DFT results

HF-mediated Si–O bond scission in the SiGe model cluster SiH(GeH3)2-OH in water, 3 further explicit waters, etchant at 1 mol/L, associative path
functional: ωB97M-V/SMD//B3LYP-D4
remark: this method missed its lab check
gas-phase electronic energy term in the Gibbs free energy barrier ΔG‡ at 25 °C: 37.2 kJ mol⁻¹
solvation part of ΔG_act (continuum model, T = 25 °C): -38.3 kJ mol⁻¹
ZPE correction to the activation free energy at 25 °C: 4.1 kJ mol⁻¹
thermal enthalpy component of the free energy barrier at 25 °C: -2.8 kJ mol⁻¹
entropic contribution (−TΔS‡) to the Gibbs free energy of activation at 25 °C: 57.2 kJ mol⁻¹

O dangling bond (backed by one Hf) with added H near the interface of amorphous HfO2 on monolayer WS2, 2.0 Å into the amorphous HfO2 from interface 1
functional: HISS
remark: one site in one model; a lower structure may be missing; not checked against measurements
energy required to remove the H atom to a free neutral atom at fixed defect charge 0: 5.32 eV
energy to remove the bound H as a free atom, with E_F at the VBM of monolayer WS2: 4.78 eV
H binding energy vs. the free atom, positive when bound, E_F at the 1L-WS2 mid-gap: 4.79 eV
E_b relative to an isolated H atom (positive if bound), E_F at the conduction-band minimum of monolayer WS2: 3.72 eV

YCoSi2 [Cmcm]
functional: r2SCAN with spin–orbit coupling + Boltzmann transport
remark: the same calculation in r2SCAN missed its lab check
ρ_ph along the a axis at 673 K: 51.5 μΩ cm
electron-phonon resistivity at 673 K along [010]: 182 μΩ cm
electrical resistivity due to phonon scattering at 673 K, current along c: 39.9 μΩ cm
orientationally averaged phonon-limited resistivity at 673 K: 60.0 μΩ cm

substrate-free HfO2 film with a thickness of 6 cation layers, cut parallel to the (100) plane of the polar Pca21 crystal, polar axis c, 1×2 cell, bare, doped with 1 Si for Hf per 51 Å² cell, dopants in the second cation layer
functional: one-shot HSE06 on r2SCAN+rVV10 orbitals and geometries
remark: the same calculation in r2SCAN+rVV10 missed its lab check; the doped film is only metastable; includes the doped film's leaving its phase with the dopants in the middle
E_seg(Si) relative to a mid-film site (negative means segregation is preferred): 0.306 eV per Si